crystal	space group	case	functional	remark	result
BHOC(CF3)(CHC(CF3)(O)) surface species on Rh(100)	-	-	r2SCAN+rVV10//rev-vdW-DF2	the same calculation in rev-vdW-DF2 missed its lab check; some starts fell apart, so it may be short-lived	formation energy, gas references BH3, H2O, CH4, HF and H2 5.71 eV
a-In-W-O (In:W = 14:1) containing an H_i defect	-	156-atom cell, configuration 6, Fermi energy at the conduction band edge, ½H2 reference	DD-PBE0	a learned potential made the glass; the activation energy is too high, to judge by measurements on In-Ga-Zn oxides	sum of the lowest formation energy and the long-range migration barrier, charge +1 0.21 eV
c-BAs	-	S substituting for As, charge state q = 0, spin S = 1/2, defect density 1×10²⁰ cm⁻³	r2SCAN + T-matrix and Boltzmann transport	this method missed its lab check; leaves out scattering by the defect's spin or reorientation	average inverse phonon lifetime due to defects at 1.5 THz 0.35 ns⁻¹; average inverse phonon lifetime due to defects at 2 THz 1.1 ns⁻¹; average inverse phonon lifetime due to defects at 3 THz 7.0 ns⁻¹; average inverse phonon lifetime due to defects at 4 THz 27 ns⁻¹; average inverse phonon lifetime due to defects at 6 THz 41 ns⁻¹; average inverse phonon lifetime due to defects at 8 THz 51 ns⁻¹
OH-terminated α-cristobalite SiO2(101) with 4.9 single Si-OH groups per nm²	-	band of the C-H stretch of CH2 bonded to C and N (the 3rd highest in wavenumber of 3 such; 2 modes per cell) at the reacting site after the step O-H* + SiMe3(NC4H8) → O-SiMe2(NC4H8)* + CH4, slab model with a cell area of 1.6 nm²	PBEsol	the product may have lower forms	average bond length for the stretching mode 1.111 Å
indium zinc oxide (amorphous, 1 In per 1 Zn)	-	O atom (neighbours Zn at 1.92 Å (which has 4 O), Zn at 2.01 Å (4 O), In at 2.22 Å (5 O), In at 2.27 Å (6 O)), quenched structure 7, no defects	HSE06 ΔSCF on r2SCAN geometries	not checked against measurements; a learned potential made the glass	O 1s core-level binding energy shift relative to the O average in the defect-free film -0.24 eV
bond scission of adsorbed CH2ICH that gives CH2CH* and I* on tungsten (110)	-	-	harmonic transition-state theory on RPBE//rev-vdW-DF2	the saddle is mainly another motion than the bond's breaking	log10 of the forward rate constant in s⁻¹ at 200 °C 12.0; log10 of the forward rate constant in s⁻¹ at 300 °C 12.0; log10 of the forward rate constant in s⁻¹ at 400 °C 12.0; 300 °C reverse rate constant per site at unit coverages, log10(k/s⁻¹) -8.6
bare anatase-TiO2(101)	-	band of the Mo-O stretch of O bonded to Mo and two Ti (mixed with the symmetric Mo-O stretch of O bonded to Mo and Ti; one mode per cell) at the reacting site after the step MoO2Cl* → MoO2* + Cl* (earlier: MoO2Cl2 dissociates at its bond to Cl), slab model with a cell area of 1.2 nm²	PBEsol	not checked against measurements; the product may have lower forms; less sure, as it couples to atoms that were held	absolute IR intensity A per cell (E-field perpendicular to the surface) 23 km/mol
amorphous InGaZnO4 slab bearing 6.9 OH per square nanometer of surface	-	band of the O-H stretch of hydrogen-bonded OH bonded to Ga (one mode per cell) at the reacting site after the step O-SnMe3* + H2O → O-SnMe2(OH)* + CH4 (earlier: SnMe4 binds at O-H and loses Me as CH4), slab model with a cell area of 1.2 nm²	r2SCAN+rVV10	such values missed their lab check in r2SCAN+rVV10; one small patch, and a learned potential made the glass; the product may have lower forms	vibrational frequency in the harmonic approximation 3495 cm^-1; harmonic frequency with H replaced by D 2547 cm^-1
V_O–H complex near the a-La2O3/a-HfO2 interface	-	0.5 Å deep in a-HfO2, measured from interface 1	HSE06	one site in one model	net spin moment, q = +1 0.00 μ_B; closest-neighbor bond length of the H atom, to Hf, charge state +1 2.057 Å; Q(H) from IAO analysis, charge state +1 -0.29 e
the reaction TiCl4* + H* → TiCl3* + HCl* on Al-terminated Al3Ti(110) precovered with 17.1 H per nm²	-	1.4 nm² cell	harmonic transition-state theory on RPBE//rev-vdW-DF2	an adsorbed state may be short-lived; the barrier may be far too high, as the path may not begin at the reactant's lowest pose; the surface itself rearranges; the layer rearranges into a higher form than its reference, and a lower one may exist; the search may have missed a lower arrangement of the layer; may be too fast, as any rise to the separated fragments isn't counted	base-10 logarithm of the per-site forward rate constant in s⁻¹ at 200 °C and unit coverages -14.1; base-10 logarithm of the per-site forward rate constant in s⁻¹ at 300 °C and unit coverages -9.4; base-10 logarithm of the per-site forward rate constant in s⁻¹ at 400 °C and unit coverages -6.0
indium gallium oxide (amorphous, 1 In per 2 Ga)	-	O atom (neighbours Ga at 1.80 Å (which has 4 O), Ga at 1.92 Å (4 O), In at 2.22 Å (6 O); 3.12 Å from the defect) at an O vacancy (charge 0; the missing O was bonded to 3 Ga; nearest metals Ga at 1.5 Å, Ga at 1.6 Å, Ga at 2.6 Å, In at 3.1 Å and Ga at 3.4 Å), 1 eV broadening applied, energy calibrant: measured ZnO peak	r2SCAN with a full core hole	such values missed their lab check; a learned potential made the glass	O K-edge onset energy (σ = 0.25 Mb) 532.42 eV; centroid energy of the O K-edge absorption spectrum between 528 and 548 eV 538.71 eV; O K-edge NEXAFS peak position (1st of 4) 534.1 eV; energy of the 2nd of 4 maxima in the oxygen K-edge X-ray absorption spectrum 536.2 eV; oxygen K-edge NEXAFS peak position (3rd peak out of 4) 538.1 eV; O K-edge XAS peak position (4th of 4 peaks) 547.1 eV
a-La2Hf2O7	-	reaction Hf-O + H2 → Hf-H + H-O of one molecule with one Hf-O bond, one site chosen for a low-lying TS, bond length 1.98 Å, attacked Hf neighbors: 6 O, leaving O neighbors: 1 Hf + 2 La, angles to the bond: 106°, 128°	r2SCAN+rVV10	a learned potential made the glass; the energy may include a settling of the glass	ZPE correction to the energy of the reactant complex (relative to the isolated molecule and pristine glass) 0.17 eV
the reaction Ni(Me-amd)2* → Ni(Me-amd)* + Me-amd* on Al/Ni-terminated NiAl(110) precovered with 5.5 C2H5 per nm²	-	1.64 nm² cell, Me-amd: N,N'-dimethylacetamidinate	harmonic transition-state theory on rev-vdW-DF2	this method missed its lab check on clean surfaces' barriers; the layer rearranges into a lower form than its reference; the barrier may be far too high, as the path may not begin at the reactant's lowest pose; counts from the reactant's rearranged layer; the top may be too high, as its layer is in a higher form than the reactant's; the search may have missed a lower arrangement of the layer; the barrier may be far too high, as the top wasn't joined to the reactant; getting through the layer probably has a higher barrier; no saddle, as the path falls straight to the products; may be too fast, as any rise to the separated fragments isn't counted	log10 of the forward rate constant in s⁻¹ at 200 °C -3.3; log10 of the forward rate constant in s⁻¹ at 300 °C -1.4; log10 of the forward rate constant in s⁻¹ at 400 °C -0.1
TiSi	Pnma	Rh migration by the vacancy mechanism, on Ti's site, paired with a vacancy of Ti, axes b < c < a	RPBE on r2SCAN geometries	not checked against measurements	impurity–vacancy binding energy (positive if attractive) 0.44 eV
clean Ru(0001)	-	band of the symmetric Ru-Si stretch of SiH bonded to three Ru (one mode per cell) at the reacting site before the step SiH3* → SiH2* + H* (earlier: SiH4 dissociates at its bond to H), slab model with a cell area of 1.0 nm²	rev-vdW-DF2	other bonds also changed, which the equation doesn't show	average bond length for the stretching mode 2.366 Å
clean Au(111)	-	ordered monolayer of the amine C4H11N (R-NH2 → RNH2*, R = butyl), surface density 4.58 molecules per nm², 1 in each cell	BEEF-vdW on rev-vdW-DF2 geometries	not checked against measurements; without the herringbone reconstruction	energy of reaction per attached molecule starting from the unfunctionalised substrate and the gas (negative if downhill) -0.44 eV; Φ_bare 5.34 eV
TaN/o-Hf0.5Zr0.5O2/TaN stack in short circuit ((001)-oriented Pca2_1 film, Ta-terminated (111) electrodes)	-	8 cation planes across the film, ordered alloy, misfit taken up by straining the rock-salt TaN, abrupt single-domain approximation, P measured from cubic fluorite, 1/2 F inserted per terminal cation at the top interface, upward polarization	RPBE on r2SCAN+rVV10 geometries	not checked against measurements; an electrode reconstructed; an electrode reconstructed in the reference capacitor; includes any change in the interface's reconstruction	energy change from the stoichiometric interface (relative to F2 at 0 K, uncorrected) -3.51 eV per F added
reaction O2* → 2 O* on Si/Ti-terminated C54-TiSi2(131) (axes a < b < c)	-	-	harmonic transition-state theory on r2SCAN+rVV10//rev-vdW-DF2	the same calculation in rev-vdW-DF2 missed its lab check on barriers; it probably has a faster way to split; no saddle, as the path falls straight to the products	log10 of the forward rate constant in s⁻¹ at 200 °C 12.3; log10 of the forward rate constant in s⁻¹ at 300 °C 12.6; log10 of the forward rate constant in s⁻¹ at 400 °C 12.7; 300 °C reverse rate constant per site at unit coverages, log10(k/s⁻¹) -38.0; log10 of the probability of reaction per surface impingement from the gas at 300 °C 0.0
an O vacancy in amorphous In2O3	-	180-atom sample no. 2	HSE06	a learned potential made the glass; not checked against measurements; the RPA puts such levels lower in energy	+2/0 transition level depth below the conduction band edge, from the global-minimum site of each charge state -0.78 eV
gaseous c-C4H3F5	-	name: 1,1,2,2,3-pentafluorocyclobutane	CCSD(T)//ωB97X-D3(BJ)	-	vertical ionisation energy (VIE) 12.08 eV; adiabatic ionisation energy 10.68 eV
the reaction CH3CH2I* → CH2CH2I* + H* on Mo(110) precovered with 3.6 PF3 per nm²	-	1.12 nm² cell	r2SCAN+rVV10//rev-vdW-DF2	not checked against measurements	ΔE of reaction with adsorbates at infinite separation -0.64 eV
bare β-Si3N4 (0001) surface	-	C atom (bonded to 3 H and Si; one of 3 alike) of intact adsorbed SiHMe3, adsorbate coverage of 0.67 per nm²	PBEsol ΔSCF on r2SCAN+rVV10 geometries	not checked against measurements; the surface is metastable, as it has a lower form; at best metastable, as a reacted form is lower	core-level C 1s binding-energy shift (relative to C bonded to 3 H and Si in gaseous SiHMe3) 0.13 eV
bare tetragonal SrTiO3(001), TiO2-ended	-	ordered monolayer of the sulfonic acid C18H38O3S (R-SO3H → RSO3* + H*, R = octadecyl, H* on a surface anion)	optB88-vdW on rev-vdW-DF2 geometries	not checked against measurements; a small difference, which magnifies errors	reaction energy ΔE_r per molecule inserted into the monolayer (from 2.20 to 3.30 molecules/nm², negative if downhill) -5.5 eV; reaction energy ΔE_r per molecule inserted into the monolayer (from 3.30 to 4.95 molecules/nm², negative if downhill) -3.0 eV
Ta solute at the Mo(110)∥BLG coincidence-lattice interface	-	substitutional solute, most compressed Mo site, 1.12 nm² of interface per solute atom, 16:22 commensurate surface cells, in-plane rotation 6.2°, graphene strained -0.1% and -2.6%	r2SCAN+rVV10	not checked against measurements; an idealized interface, with no sites tried inside the graphene	ΔE_seg (bulk Mo substitutional reference, negative = exothermic segregation) 0.03 eV